crystal & system & functional & remark & shift in adsorption energy vs. the clean surface (positive if weaker) [eV] \\
\hline
COOH adsorbed on ethylbenzene-precovered Mo(321) (1.2 PhEt/nm²) & 1.67 nm² cell, PhEt: ethylbenzene & RPBE//rev-vdW-DF2 & the same calculation in rev-vdW-DF2 missed its lab check on clean surfaces; the clean surface's cell may differ in width & -0.03 \\